Computed values

formula	symmetry	system	theory	work function [eV]
Hf3Zr2N5	C2/m	(100) surface, 4.7 Å film	PBE	3.91
(100)-oriented In2GaAl3As6 surface	C2/m, no. 12	6.8-Å-thick slab	LDA	4.34
(010)-oriented CrB-type zirconium monosilicide surface	-	19.8-Å-thick slab	LDA	3.15
PtAu	-	(110) film, about 12 Å thick ({100} on the underlying cubic axes), with Ag for the outermost Au	PW91	5.09